DFT results

At the DFT (r2SCAN) level, Sc$_2$PdAl$_6$ (P$\bar{3}$m1) shows an intensity reflection coefficient at 450 nm of 54 %, an intensity reflection coefficient at 550 nm of 58 %, an intensity reflection coefficient at 633 nm of 59 % and an intensity reflection coefficient at 650 nm of 59 %.

According to DFT (r2SCAN), CeCu₂Ge₂ (I4/mmm, #139) has an intensity reflection coefficient at 450 nm of 49 %, an intensity reflection coefficient at 550 nm of 50 %, an intensity reflection coefficient at 633 nm of 53 % and an intensity reflection coefficient at 650 nm of 54 %.

According to DFT (r2SCAN), Ba$_2$PdPt$_2$ (C2/c) has an intensity reflection coefficient at 450 nm of 42 %, an intensity reflection coefficient at 550 nm of 44 %, an intensity reflection coefficient at 633 nm of 45 % and an intensity reflection coefficient at 650 nm of 45 %.

At the DFT (r2SCAN) level, A15 V$_3$Pt shows an intensity reflection coefficient at 450 nm of 63 %, an intensity reflection coefficient at 550 nm of 67 %, an intensity reflection coefficient at 633 nm of 69 % and an intensity reflection coefficient at 650 nm of 69 %.

According to DFT (r2SCAN), CoNi$_2$ (Cmcm) has an intensity reflection coefficient at 450 nm of 67 %, an intensity reflection coefficient at 550 nm of 66 %, an intensity reflection coefficient at 633 nm of 66 % and an intensity reflection coefficient at 650 nm of 66 %.

At the DFT (r2SCAN) level, In$_3$Ga$_{12}$Sn (P4/mmm) shows an intensity reflection coefficient at 450 nm of 90 %, an intensity reflection coefficient at 550 nm of 89 %, an intensity reflection coefficient at 633 nm of 88 % and an intensity reflection coefficient at 650 nm of 88 %.

According to DFT (r2SCAN), MoRh$_2$Al$_8$ (Immm) has an intensity reflection coefficient at 450 nm of 45 %, an intensity reflection coefficient at 550 nm of 44 %, an intensity reflection coefficient at 633 nm of 44 % and an intensity reflection coefficient at 650 nm of 44 %.

At the DFT (r2SCAN) level, Zr$_3$NiN (Cmcm) shows an intensity reflection coefficient at 450 nm of 43 %, an intensity reflection coefficient at 550 nm of 50 %, an intensity reflection coefficient at 633 nm of 60 % and an intensity reflection coefficient at 650 nm of 58 %.

According to DFT (r2SCAN), ZrPt$_9$Ga$_2$ (P4/mmm) has an intensity reflection coefficient at 450 nm of 65 %, an intensity reflection coefficient at 550 nm of 60 %, an intensity reflection coefficient at 633 nm of 56 % and an intensity reflection coefficient at 650 nm of 57 %.

According to DFT (r2SCAN), TiPt$_2$Ga$_2$ (Pmmn) has an intensity reflection coefficient at 450 nm of 50 %, an intensity reflection coefficient at 550 nm of 55 %, an intensity reflection coefficient at 633 nm of 50 % and an intensity reflection coefficient at 650 nm of 51 %.

At the DFT (r2SCAN) level, MnPd4Al3 (R-3m) shows an intensity reflection coefficient at 450 nm of 37 %, an intensity reflection coefficient at 550 nm of 50 %, an intensity reflection coefficient at 633 nm of 59 % and an intensity reflection coefficient at 650 nm of 62 %.

At the DFT (r2SCAN) level, Pd$_3$Ga$_2$Al$_8$ (Cmmm) shows an intensity reflection coefficient at 450 nm of 65 %, an intensity reflection coefficient at 550 nm of 64 %, an intensity reflection coefficient at 633 nm of 60 % and an intensity reflection coefficient at 650 nm of 58 %.

According to DFT (r2SCAN), Pd$_3$Pb$_2$As (Cmc2$_1$) has an intensity reflection coefficient at 450 nm of 55 %, an intensity reflection coefficient at 550 nm of 58 %, an intensity reflection coefficient at 633 nm of 61 % and an intensity reflection coefficient at 650 nm of 62 %.

According to DFT (r2SCAN), YNiAl$_4$Ge$_2$ (R$\bar{3}$m) has an intensity reflection coefficient at 450 nm of 48 %, an intensity reflection coefficient at 550 nm of 51 %, an intensity reflection coefficient at 633 nm of 48 % and an intensity reflection coefficient at 650 nm of 47 %.

According to DFT (r2SCAN), MnFe$_2$CuN (P4/mmm) has an intensity reflection coefficient at 450 nm of 40 %, an intensity reflection coefficient at 550 nm of 48 %, an intensity reflection coefficient at 633 nm of 50 % and an intensity reflection coefficient at 650 nm of 50 %.

According to DFT (r2SCAN), SrMgGaGe2 (I-4m2) has an intensity reflection coefficient at 450 nm of 55 %, an intensity reflection coefficient at 550 nm of 54 %, an intensity reflection coefficient at 633 nm of 48 % and an intensity reflection coefficient at 650 nm of 47 %.